At the rev-vdW-DF2 level, Hf(NH)I2* → HfNI2* + H* on Hf/N-terminated HfN(100) (remark: this method missed its lab check; the program warned about an electronic state; the barrier may be too low, as DFT didn't follow the whole path) shows an intrinsic activation energy of the surface step, from the adsorbed reactant of 0.95 eV. According to rev-vdW-DF2, SiHF2(a) → SiF2(a) + H(a) on the Mo(111) facet (remark: this method missed its lab check) has an intrinsic activation energy of the surface step, from the adsorbed reactant of 0.28 eV. According to r2SCAN+rVV10//rev-vdW-DF2, CH3OH(ads) → CH3(ads) + OH(ads) on γ-TiAl(110) with Al termination (remark: the same calculation in rev-vdW-DF2 missed its lab check; the energy of spin polarization is rev-vdW-DF2's; the program warned about an electronic state; the slab's lower magnetic state isn't used) has an intrinsic activation energy of the surface step, from the adsorbed reactant of 1.25 eV and an E_TS relative to the gas-phase reactant of 0.44 eV. According to rev-vdW-DF2, splitting of Al(CH2CHCH2)(CH3)2* into Al(CH3)2* + CH2CHCH2* on the mixed aluminum/iridium-terminated IrAl(110) surface (remark: this method missed its lab check) has an intrinsic activation energy of the surface step, from the adsorbed reactant of 0.43 eV and an E_TS relative to the gas-phase reactant of -2.39 eV. At the optB88-vdW//rev-vdW-DF2 level, the reaction AlBr2Cl* → AlBrCl* + Br* on Al/Sc-terminated Al3Sc(111) (remark: the same calculation in rev-vdW-DF2 missed its lab check) shows an intrinsic activation energy of the surface step, from the adsorbed reactant of 0.12 eV and an E_TS relative to the gas-phase reactant of -1.91 eV. According to optB88-vdW//rev-vdW-DF2, CH2N* → HCN* + H* on the Si-terminated CoSi2(111) surface (remark: the same calculation in rev-vdW-DF2 missed its lab check) has an intrinsic activation energy of the surface step, from the adsorbed reactant of 1.29 eV. At the rev-vdW-DF2 level, SiBrCl* → SiCl* + Br* on the Si/Ti-terminated C54-TiSi2(131) surface (lattice parameters a < b < c) (remark: this method missed its lab check; further bonds break past the saddle) shows an intrinsic activation energy of the surface step, from the adsorbed reactant of 0.00 eV. At the optB88-vdW//rev-vdW-DF2 level, dissociation of adsorbed CH2CHCHCH into CHCHCHCH* and H* on Si-terminated t-MoSi2(112) (tetragonal) (remark: the same calculation in rev-vdW-DF2 missed its lab check; the surface itself rearranges) shows an intrinsic activation energy of the surface step, from the adsorbed reactant of 1.57 eV. According to RPBE//rev-vdW-DF2, SiHI2(ads) → SiI2(ads) + H(ads) on Si-terminated PtSi(011) (axes b < a < c) has an intrinsic activation energy of the surface step, from the adsorbed reactant of 0.81 eV. At the optB88-vdW//rev-vdW-DF2 level, the reaction Ti(N(CH3)2)2(NH3)* → Ti(HN(CH3)2)(N(CH3)2)(NH2)* on N/Ti-terminated TiN(100) (remark: the same calculation in rev-vdW-DF2 missed its lab check) shows an intrinsic activation energy of the surface step, from the adsorbed reactant of 0.99 eV. At the optB88-vdW//rev-vdW-DF2 level, the surface reaction Ti(CH3)Cl_ads → TiCl_ads + CH3_ads on Al3Ti(110), Al termination (remark: the same calculation in rev-vdW-DF2 missed its lab check) shows an intrinsic activation energy of the surface step, from the adsorbed reactant of 0.84 eV. According to optB88-vdW//rev-vdW-DF2, TaBr4* dissociation to TaBr3* + Br* over ε-TaN(10-11) with N termination (remark: the same calculation in rev-vdW-DF2 missed its lab check) has an intrinsic activation energy of the surface step, from the adsorbed reactant of 0.24 eV.